Si at the Σ = 19 (331)[1-10] symmetric tilt boundary in face-centered cubic Al (substituting for Al, 5.75 solute atoms per nm²) was studied in DFT-r2SCAN, where its minimum Si-Al distance equals 2.48 Å, its minimum Si–Si separation equals 2.82 Å and its expansion normal to the boundary relative to the clean boundary equals -0.20 Å.